{"compound": "Cl–Nb pair (neutral atoms, isolated)", "system": "b = 0 trajectory on the lowest electronic state found, as a function of relative translational energy", "method": "scalar-relativistic r2SCAN", "remark": "not checked against measurements", "internuclear separation at closest approach for E = 1000 eV [Å]": 0.544, "internuclear separation at closest approach for E = 3000 eV [Å]": 0.3717}
{"compound": "O–Lu pair (neutral atoms, isolated)", "system": "b = 0 trajectory on the lowest electronic state found, as a function of relative translational energy", "method": "scalar-relativistic r2SCAN", "remark": "not checked against measurements", "internuclear separation at closest approach for E = 1 eV [Å]": 1.336, "internuclear separation at closest approach for E = 3 eV [Å]": 1.300, "internuclear separation at closest approach for E = 10 eV [Å]": 1.207, "internuclear separation at closest approach for E = 30 eV [Å]": 1.058, "internuclear separation at closest approach for E = 100 eV [Å]": 0.856, "internuclear separation at closest approach for E = 300 eV [Å]": 0.669}
{"compound": "Cu–Sr pair (neutral atoms, isolated)", "system": "b = 0 trajectory on the lowest electronic state found, as a function of relative translational energy", "method": "scalar-relativistic Hartree-Fock", "remark": "not checked against measurements", "internuclear separation at closest approach for E = 1 eV [Å]": 2.378, "internuclear separation at closest approach for E = 3 eV [Å]": 2.033, "internuclear separation at closest approach for E = 10 eV [Å]": 1.624, "internuclear separation at closest approach for E = 30 eV [Å]": 1.320, "internuclear separation at closest approach for E = 100 eV [Å]": 1.033, "internuclear separation at closest approach for E = 300 eV [Å]": 0.808}
{"compound": "Ba–Bi pair (neutral atoms, isolated)", "system": "b = 0 trajectory on the lowest electronic state found, as a function of relative translational energy", "method": "scalar-relativistic r2SCAN", "remark": "not checked against measurements; lacks spin-orbit coupling, which matters here", "internuclear separation at closest approach for E = 1 eV [Å]": 2.362, "internuclear separation at closest approach for E = 3 eV [Å]": 2.232, "internuclear separation at closest approach for E = 10 eV [Å]": 1.994, "internuclear separation at closest approach for E = 30 eV [Å]": 1.704, "internuclear separation at closest approach for E = 100 eV [Å]": 1.362}
{"compound": "Cl–Ba pair (neutral atoms, isolated)", "system": "b = 0 trajectory on the lowest electronic state found, as a function of relative translational energy", "method": "scalar-relativistic PBE0", "remark": "not checked against measurements", "internuclear separation at closest approach for E = 1 eV [Å]": 1.939, "internuclear separation at closest approach for E = 3 eV [Å]": 1.866, "internuclear separation at closest approach for E = 10 eV [Å]": 1.697, "internuclear separation at closest approach for E = 30 eV [Å]": 1.459, "internuclear separation at closest approach for E = 100 eV [Å]": 1.151, "internuclear separation at closest approach for E = 300 eV [Å]": 0.857}
{"compound": "Mn–Ga pair (neutral atoms, isolated)", "system": "b = 0 trajectory on the lowest electronic state found, as a function of relative translational energy", "method": "scalar-relativistic MP2", "remark": "not checked against measurements", "internuclear separation at closest approach for E = 1 eV [Å]": 2.123, "internuclear separation at closest approach for E = 3 eV [Å]": 1.857, "internuclear separation at closest approach for E = 10 eV [Å]": 1.536, "internuclear separation at closest approach for E = 100 eV [Å]": 0.982, "internuclear separation at closest approach for E = 300 eV [Å]": 0.754, "internuclear separation at closest approach for E = 1000 eV [Å]": 0.532}
{"compound": "an isolated pair of neutral V and Co atoms", "system": "lowest electronic state found, head-on collision, by centre-of-mass energy", "method": "scalar-relativistic ωB97M-V", "remark": "not checked against measurements", "internuclear separation at closest approach for E = 1 eV [Å]": 1.584, "internuclear separation at closest approach for E = 3 eV [Å]": 1.443, "internuclear separation at closest approach for E = 10 eV [Å]": 1.277, "internuclear separation at closest approach for E = 30 eV [Å]": 1.105, "internuclear separation at closest approach for E = 100 eV [Å]": 0.891, "internuclear separation at closest approach for E = 300 eV [Å]": 0.694}
{"compound": "Rb–Ag pair (neutral atoms, isolated)", "system": "b = 0 trajectory on the lowest electronic state found, as a function of relative translational energy", "method": "scalar-relativistic CCSD(T)", "remark": "not checked against measurements", "internuclear separation at closest approach for E = 1 eV [Å]": 2.136, "internuclear separation at closest approach for E = 3 eV [Å]": 1.969, "internuclear separation at closest approach for E = 10 eV [Å]": 1.706, "internuclear separation at closest approach for E = 30 eV [Å]": 1.442, "internuclear separation at closest approach for E = 100 eV [Å]": 1.153, "internuclear separation at closest approach for E = 300 eV [Å]": 0.916}
{"compound": "Sr–Cs pair (neutral atoms, isolated)", "system": "b = 0 trajectory on the lowest electronic state found, as a function of relative translational energy", "method": "scalar-relativistic ωB97M-V", "remark": "not checked against measurements", "internuclear separation at closest approach for E = 1000 eV [Å]": 0.705, "internuclear separation at closest approach for E = 3000 eV [Å]": 0.498}
{"compound": "O–Tl pair (neutral atoms, isolated)", "system": "b = 0 trajectory on the lowest electronic state found, as a function of relative translational energy", "method": "scalar-relativistic ωB97M-V", "remark": "not checked against measurements", "internuclear separation at closest approach for E = 1000 eV [Å]": 0.502, "internuclear separation at closest approach for E = 3000 eV [Å]": 0.3384}
{"compound": "O–W pair (neutral atoms, isolated)", "system": "b = 0 trajectory on the lowest electronic state found, as a function of relative translational energy", "method": "scalar-relativistic r2SCAN", "remark": "not checked against measurements", "internuclear separation at closest approach for E = 300 eV [Å]": 0.676, "internuclear separation at closest approach for E = 1000 eV [Å]": 0.4773, "internuclear separation at closest approach for E = 3000 eV [Å]": 0.3248}
{"compound": "Co–Sn pair (neutral atoms, isolated)", "system": "b = 0 trajectory on the lowest electronic state found, as a function of relative translational energy", "method": "scalar-relativistic ωB97M-V", "remark": "not checked against measurements", "internuclear separation at closest approach for E = 1 eV [Å]": 1.906, "internuclear separation at closest approach for E = 3 eV [Å]": 1.797, "internuclear separation at closest approach for E = 10 eV [Å]": 1.603, "internuclear separation at closest approach for E = 30 eV [Å]": 1.370, "internuclear separation at closest approach for E = 100 eV [Å]": 1.100, "internuclear separation at closest approach for E = 300 eV [Å]": 0.855}
{"compound": "Mg–K pair (neutral atoms, isolated)", "system": "b = 0 trajectory on the lowest electronic state found, as a function of relative translational energy", "method": "scalar-relativistic CCSD(T)", "remark": "not checked against measurements", "internuclear separation at closest approach for E = 1000 eV [Å]": 0.415, "internuclear separation at closest approach for E = 3000 eV [Å]": 0.2514}
{"compound": "an isolated pair of neutral Ni and Os atoms", "system": "lowest electronic state found, head-on collision, by centre-of-mass energy", "method": "scalar-relativistic r2SCAN", "remark": "not checked against measurements", "internuclear separation at closest approach for E = 300 eV [Å]": 0.857, "internuclear separation at closest approach for E = 1000 eV [Å]": 0.649, "internuclear separation at closest approach for E = 3000 eV [Å]": 0.4754}
{"compound": "Ge–Rb pair (neutral atoms, isolated)", "system": "b = 0 trajectory on the lowest electronic state found, as a function of relative translational energy", "method": "scalar-relativistic LDA", "remark": "not checked against measurements", "internuclear separation at closest approach for E = 1000 eV [Å]": 0.611, "internuclear separation at closest approach for E = 3000 eV [Å]": 0.426}
{"compound": "an isolated pair of neutral K and Te atoms", "system": "lowest electronic state found, head-on collision, by centre-of-mass energy", "method": "scalar-relativistic PBE0", "remark": "not checked against measurements", "internuclear separation at closest approach for E = 1 eV [Å]": 2.187, "internuclear separation at closest approach for E = 3 eV [Å]": 2.042, "internuclear separation at closest approach for E = 10 eV [Å]": 1.773, "internuclear separation at closest approach for E = 30 eV [Å]": 1.472, "internuclear separation at closest approach for E = 100 eV [Å]": 1.153, "internuclear separation at closest approach for E = 300 eV [Å]": 0.860}
{"compound": "Ir–Bi pair (neutral atoms, isolated)", "system": "b = 0 trajectory on the lowest electronic state found, as a function of relative translational energy", "method": "scalar-relativistic MP2", "remark": "not checked against measurements; lacks spin-orbit coupling, which matters here; far from CCSD(T), as second order isn't enough", "internuclear separation at closest approach for E = 1 eV [Å]": 1.916, "internuclear separation at closest approach for E = 3 eV [Å]": 1.864, "internuclear separation at closest approach for E = 10 eV [Å]": 1.741}
{"compound": "Co–Ir pair (neutral atoms, isolated)", "system": "b = 0 trajectory on the lowest electronic state found, as a function of relative translational energy", "method": "scalar-relativistic r2SCAN", "remark": "not checked against measurements", "internuclear separation at closest approach for E = 300 eV [Å]": 0.856, "internuclear separation at closest approach for E = 1000 eV [Å]": 0.648, "internuclear separation at closest approach for E = 3000 eV [Å]": 0.4733}
{"compound": "an isolated pair of neutral Ti and Cu atoms", "system": "lowest electronic state found, head-on collision, by centre-of-mass energy", "method": "scalar-relativistic MP2", "remark": "not checked against measurements; less sure, as one determinant describes the pair poorly", "internuclear separation at closest approach for E = 1 eV [Å]": 1.810, "internuclear separation at closest approach for E = 3 eV [Å]": 1.657, "internuclear separation at closest approach for E = 10 eV [Å]": 1.404, "internuclear separation at closest approach for E = 30 eV [Å]": 1.179}
{"compound": "an isolated pair of neutral O and Pt atoms", "system": "lowest electronic state found, head-on collision, by centre-of-mass energy", "method": "scalar-relativistic ωB97M-V", "remark": "not checked against measurements; lacks spin-orbit coupling, which matters here", "internuclear separation at closest approach for E = 1 eV [Å]": 1.382, "internuclear separation at closest approach for E = 3 eV [Å]": 1.339, "internuclear separation at closest approach for E = 10 eV [Å]": 1.239, "internuclear separation at closest approach for E = 30 eV [Å]": 1.092, "internuclear separation at closest approach for E = 100 eV [Å]": 0.884}
{"compound": "Ru–Au pair (neutral atoms, isolated)", "system": "b = 0 trajectory on the lowest electronic state found, as a function of relative translational energy", "method": "scalar-relativistic r2SCAN", "remark": "not checked against measurements", "internuclear separation at closest approach for E = 1 eV [Å]": 1.952, "internuclear separation at closest approach for E = 3 eV [Å]": 1.868, "internuclear separation at closest approach for E = 10 eV [Å]": 1.691, "internuclear separation at closest approach for E = 30 eV [Å]": 1.470, "internuclear separation at closest approach for E = 100 eV [Å]": 1.206, "internuclear separation at closest approach for E = 300 eV [Å]": 0.972}
{"compound": "Ni–Sb pair (neutral atoms, isolated)", "system": "b = 0 trajectory on the lowest electronic state found, as a function of relative translational energy", "method": "scalar-relativistic PBE0", "remark": "not checked against measurements", "internuclear separation at closest approach for E = 1 eV [Å]": 1.854, "internuclear separation at closest approach for E = 3 eV [Å]": 1.757, "internuclear separation at closest approach for E = 10 eV [Å]": 1.571, "internuclear separation at closest approach for E = 30 eV [Å]": 1.351, "internuclear separation at closest approach for E = 100 eV [Å]": 1.096, "internuclear separation at closest approach for E = 300 eV [Å]": 0.864}
{"compound": "an isolated pair of neutral H and Ba atoms", "system": "lowest electronic state found, head-on collision, by centre-of-mass energy", "method": "scalar-relativistic ωB97M-V", "remark": "not checked against measurements", "internuclear separation at closest approach for E = 1000 eV [Å]": 0.2157, "internuclear separation at closest approach for E = 3000 eV [Å]": 0.115}
{"compound": "Si–S pair (neutral atoms, isolated)", "system": "b = 0 trajectory on the lowest electronic state found, as a function of relative translational energy", "method": "scalar-relativistic ωB97M-V", "remark": "not checked against measurements", "internuclear separation at closest approach for E = 1 eV [Å]": 1.461, "internuclear separation at closest approach for E = 3 eV [Å]": 1.421, "internuclear separation at closest approach for E = 10 eV [Å]": 1.320, "internuclear separation at closest approach for E = 30 eV [Å]": 1.151, "internuclear separation at closest approach for E = 100 eV [Å]": 0.874, "internuclear separation at closest approach for E = 300 eV [Å]": 0.625}
{"compound": "Os + Os system (two neutral atoms in free space)", "system": "b = 0 trajectory on the lowest electronic state found, as a function of relative translational energy", "method": "scalar-relativistic PBE0", "remark": "not checked against measurements; lacks spin-orbit coupling, which matters here", "internuclear separation at closest approach for E = 1 eV [Å]": 1.734, "internuclear separation at closest approach for E = 3 eV [Å]": 1.684, "internuclear separation at closest approach for E = 10 eV [Å]": 1.577, "internuclear separation at closest approach for E = 30 eV [Å]": 1.421, "internuclear separation at closest approach for E = 100 eV [Å]": 1.207}
{"compound": "an isolated pair of neutral Ir and Au atoms", "system": "lowest electronic state found, head-on collision, by centre-of-mass energy", "method": "scalar-relativistic LDA", "remark": "not checked against measurements; lacks spin-orbit coupling, which matters here", "internuclear separation at closest approach for E = 1 eV [Å]": 1.902, "internuclear separation at closest approach for E = 3 eV [Å]": 1.835, "internuclear separation at closest approach for E = 10 eV [Å]": 1.689, "internuclear separation at closest approach for E = 30 eV [Å]": 1.499, "internuclear separation at closest approach for E = 100 eV [Å]": 1.251}
{"compound": "an isolated pair of neutral O and Mn atoms", "system": "lowest electronic state found, head-on collision, by centre-of-mass energy", "method": "scalar-relativistic LDA", "remark": "not checked against measurements", "internuclear separation at closest approach for E = 1 eV [Å]": 1.195, "internuclear separation at closest approach for E = 3 eV [Å]": 1.156, "internuclear separation at closest approach for E = 10 eV [Å]": 1.058, "internuclear separation at closest approach for E = 30 eV [Å]": 0.909, "internuclear separation at closest approach for E = 100 eV [Å]": 0.715, "internuclear separation at closest approach for E = 300 eV [Å]": 0.548}
{"compound": "Na–Mn pair (neutral atoms, isolated)", "system": "b = 0 trajectory on the lowest electronic state found, as a function of relative translational energy", "method": "scalar-relativistic CCSD(T)", "remark": "not checked against measurements", "internuclear separation at closest approach for E = 1 eV [Å]": 2.271, "internuclear separation at closest approach for E = 10 eV [Å]": 1.451, "internuclear separation at closest approach for E = 30 eV [Å]": 1.152, "internuclear separation at closest approach for E = 100 eV [Å]": 0.864, "internuclear separation at closest approach for E = 300 eV [Å]": 0.612, "internuclear separation at closest approach for E = 1000 eV [Å]": 0.4136}
{"compound": "Mn–La pair (neutral atoms, isolated)", "system": "b = 0 trajectory on the lowest electronic state found, as a function of relative translational energy", "method": "scalar-relativistic MP2", "remark": "not checked against measurements", "internuclear separation at closest approach for E = 100 eV [Å]": 1.059, "internuclear separation at closest approach for E = 300 eV [Å]": 0.850, "internuclear separation at closest approach for E = 1000 eV [Å]": 0.620, "internuclear separation at closest approach for E = 3000 eV [Å]": 0.4458}
{"compound": "C–K pair (neutral atoms, isolated)", "system": "b = 0 trajectory on the lowest electronic state found, as a function of relative translational energy", "method": "scalar-relativistic CCSD(T)", "remark": "not checked against measurements", "internuclear separation at closest approach for E = 1000 eV [Å]": 0.3176, "internuclear separation at closest approach for E = 3000 eV [Å]": 0.1884}
{"compound": "Pd–Ir pair (neutral atoms, isolated)", "system": "b = 0 trajectory on the lowest electronic state found, as a function of relative translational energy", "method": "scalar-relativistic MP2", "remark": "not checked against measurements; lacks spin-orbit coupling, which matters here", "internuclear separation at closest approach for E = 1 eV [Å]": 1.885, "internuclear separation at closest approach for E = 3 eV [Å]": 1.802, "internuclear separation at closest approach for E = 10 eV [Å]": 1.636, "internuclear separation at closest approach for E = 30 eV [Å]": 1.440, "internuclear separation at closest approach for E = 100 eV [Å]": 1.194}
{"compound": "an isolated pair of neutral N and Te atoms", "system": "lowest electronic state found, head-on collision, by centre-of-mass energy", "method": "scalar-relativistic MP2", "remark": "not checked against measurements", "internuclear separation at closest approach for E = 1000 eV [Å]": 0.4558, "internuclear separation at closest approach for E = 3000 eV [Å]": 0.2908}